Calculated properties

| compound | system | method | remark | stable charge across the gap of amorphous ZrO2 [e] |
|---|---|---|---|---|
| V_O + 2 F near the a-ZrO$_{2}$/a-SiO$_{2}$ interface | z = 0.3 Å into amorphous ZrO$_{2}$, with z = 0 at interface 1 | HSE06 | one site in one model; shallow levels aren't counted | 0.00 |